Computed values

| formula | case | functional | remark | result |
|---|---|---|---|---|
| Si(110), with one H on each top Si atom | reaction Si-H* + PH2(tBu) → Si-PH2* + isobutane (PH2(tBu) = (tert-butyl)phosphine), 1.25 nm² cell | r2SCAN+rVV10 | not checked against measurements | reaction energy including product desorption, relative to the separated reactants -0.66 eV |
| the reaction RuO(chd)* → Ru(chd)* + O* on Ru(10-15) | chd: 1,3-cyclohexadiene | rev-vdW-DF2 | this method puts whole depositions too far uphill | reaction energy E_rxn, non-interacting separate adsorbates -0.49 eV |
| clean (111) surface of copper | reaction HfCp(NMe2)3 → C11H22HfN3* + H* (by C-H scission; HfCp(NMe2)3 = (cyclopentadienyl)tris(dimethylamido)hafnium) at a full inhibitor layer of methanesulfonic acid (bound by MeSO3H → CH3SO3* + ½ H2; 5.4 per nm²), less one molecule per cell,, simulation cell cross-section 1.48 nm² | r2SCAN+rVV10 | not checked against measurements; the inhibitors move aside, over an unknown barrier; the reference layer relaxed to a lower form | ΔE_rxn (separated reactants → adsorbed products) -1.12 eV |
| amorphous Si3N4 with 4.3 NH2 and 4.3 NH per 100 Å² of surface | reaction [C4H10O3Si]H* + HfCp(NMe2)3 → [C4H10O3Si]Hf(C5H5)(NMe2)2* + HNMe2 (HfCp(NMe2)3 = (cyclopentadienyl)tris(dimethylamido)hafnium) at a full inhibitor layer of butyltrihydroxysilane (bound by Si(nBu)(OH)3 + NH2* → SiC4H11O3* + NH3; 3.4 per nm²), simulation cell cross-section 1.16 nm² | r2SCAN+rVV10 | not checked against measurements; its edge-sharing tetrahedra may be unusually reactive; one patch of a glass that a learned potential made; the separated products may be too high; the slab has a lower form | reaction energy including product desorption, relative to the separated reactants -0.70 eV |
| amorphous Al2O3 with 7.2 OH/nm² | reaction O-H* + MoCl5 → O-MoCl4* + HCl at a full inhibitor layer of acetic acid (bound by AcOH + OH* → C2H3O2* + H2O; 5.4 per nm²), simulation cell cross-section 1.11 nm² | HSE06-D3(BJ)//r2SCAN+rVV10 | not checked against measurements; a product has no bond to the surface, and might desorb; a surface atom is drawn up, over an unknown barrier; one patch of a glass that a learned potential made; other bonds change too; the reference layer relaxed to a lower form; the slab has a lower form | ΔE_rxn (separated reactants → adsorbed products) 0.37 eV; reaction energy including product desorption, relative to the separated reactants 0.69 eV |
| the reaction Al(N(CH3)2)* → Al* + N(CH3)2* on Mo(111) | - | RPBE//rev-vdW-DF2 | this method puts whole depositions too far uphill | reaction energy E_rxn, non-interacting separate adsorbates 0.16 eV |
| elementary step cyclo[CCH2CH2CHCHCH2CH2CH]* + O* -> cyclo[CCH2CH2CHCCH2CH2CH]* + OH* on the Ir(111) surface | - | rev-vdW-DF2 | not checked against measurements | reaction energy E_rxn, non-interacting separate adsorbates -0.21 eV |
| bare W(110) | reaction HfCl4 → HfCl3* + Cl* at a full inhibitor layer of butanethiol (bound by BuSH → C4H9* + S* + ½ H2; 2.7 per nm²), 1.48 nm² cell | rev-vdW-DF2//r2SCAN+rVV10 | not checked against measurements; the inhibitors move aside, over an unknown barrier | ΔE_rxn (separated reactants → adsorbed products) -0.67 eV |
| surface reaction H2O* + Cl* ⟶ HCl* + OH* on the Co(0001) slab | - | rev-vdW-DF2 | not checked against measurements | reaction energy E_rxn, non-interacting separate adsorbates 1.15 eV |
| reaction Ru(CH3NC(CH3)NCH2)(Me-amd)* → Ru(Me-amd)* + CH3NC(CH3)NCH2* on Ru/Si-terminated CsCl-type RuSi(110) | Me-amd: N,N'-dimethylacetamidinate | r2SCAN+rVV10//rev-vdW-DF2 | this method puts whole depositions too far uphill | reaction energy E_rxn, non-interacting separate adsorbates 0.55 eV |
| CH2NH2* dissociation to CHNH2* + H* at the (111) surface of rhodium | - | rev-vdW-DF2 | not checked against measurements | reaction energy E_rxn, non-interacting separate adsorbates -0.10 eV |
| surface reaction TiCl4_ads → TiCl3_ads + Cl_ads on C54-type TiSi2(131) terminated by both Si and Ti atoms (axis convention a < b < c) | - | rev-vdW-DF2 | this method puts whole depositions too far uphill | reaction energy E_rxn, non-interacting separate adsorbates -1.00 eV |
| the reaction CNH* → NH* + C* on Ni/Si-terminated NiSi(111) | - | rev-vdW-DF2 | not checked against measurements; the surface itself rearranges | reaction energy E_rxn, non-interacting separate adsorbates -0.39 eV |
| reaction Ti(N(CH3)2)(NH2)(Cp)* + H* → Ti(NH2)(Cp)* + HN(CH3)2* on N/Ti-terminated TiN(100) | - | RPBE//rev-vdW-DF2 | this method puts whole depositions too far uphill | reaction energy E_rxn, non-interacting separate adsorbates 0.04 eV |
| reaction Al(CH3)3I* + ScI2* → Al(CH3)2I* + Sc(CH3)I2* on the Al/Sc-terminated Al3Sc(111) surface | - | RPBE//rev-vdW-DF2 | this method puts whole depositions too far uphill; an adsorbate has partly split | reaction energy E_rxn, non-interacting separate adsorbates -0.37 eV |
| amorphous SiOCN with 11% H (modelled as Si40O40N18C10H14) | reaction Si-N + NH3 → Si-NH2 + H-N of one molecule with one Si-N bond, at one 1.75 Å bond picked for a low transition state and for a low product, with the attacked Si bonded to 2 O and 2 N, and the leaving N to 3 Si at angles of 125° and 126° to the bond | rev-vdW-DF2 on r2SCAN+rVV10 geometries | the same calculation in r2SCAN+rVV10 missed its lab check on reaction energies; the glass is a bond-switching model | energy change on reaction, starting from the free gas and the gas-free glass (negative when favoured) -0.86 eV |